DFT results

Task: estimate the r²SCAN result for HgCd₂Te₃(010) in Cmc2₁ (11.9 Å thick layer).
Answer: ionization energy 5.38 eV

Q: What does LDA give for the (11-20) surface of Ca2BiSb in R3m (4.9 Å film)?
A: The ionization energy is 4.10 eV.

Q: What does r²SCAN give for a two-dimensional crystal of indium sulphide?
A: The ionization energy is 7.07 eV.

Task: estimate the optPBE-vdW result for ReLaK₂N₄(100) in I-4 (15.2 Å thick layer).
Answer: ionization energy 3.79 eV

Q: What does HISS+SOC give for the (110) surface of TiTe in Pnma (9.7 Å film)?
A: The ionization energy is 4.49 eV.

Task: estimate the r²SCAN result for the (010) surface of Li2PbGeS3Se in Cm (9.2 Å film).
Answer: ionization energy 5.39 eV

Q: What does SG4 give for a two-dimensional crystal of Mo₃S₂Se₄ (remark: doubtful)?
A: The ionization energy is 5.15 eV.

Q: What does PBEsol give for the (10-11) surface of Cs2Sb2Al2O7 in P-3m1 (8.7 Å film)?
A: The ionization energy is 4.59 eV.

Q: What does r2SCAN+D3(BJ) give for a two-dimensional crystal of calcium hydride iodide in P4/nmm (2L)?
A: The ionization energy is 6.72 eV.

Q: What does HISS give for AlHg₂AgS₄(100) in I-42m (5.8 Å thick layer)?
A: The ionization energy is 7.42 eV.

Task: estimate the HSE06@PBE result for alpha-gallia(0001) (4.5 Å thick layer).
Answer: ionization energy 7.33 eV

Task: estimate the HSE06 result for a (010) thin film of SnAg₂Se₃ (~13 Å thick ({110} of the parent cubic lattice), outermost Se replaced by S).
Answer: ionization energy 5.55 eV

Task: estimate the r²SCAN result for the (010) surface of Rb2CdZn2S4 in C2/m (7.7 Å film).
Answer: ionization energy 4.98 eV

Task: estimate the PBEsol result for the (10-10) surface of PbSnSSe in R-3m (4.8 Å film) (remark: doubtful: a label or description may not fit the structure that was computed).
Answer: ionization energy 4.91 eV

Task: estimate the HSE06 result for RhNaS₂(11-20) in P-3m1 (5.4 Å thick layer).
Answer: ionization energy 5.06 eV

Q: What does vdW-DF3-opt2 give for ZnCu₂O₃(100) in Pmmn (3.9 Å thick layer)?
A: The ionization energy is 5.79 eV.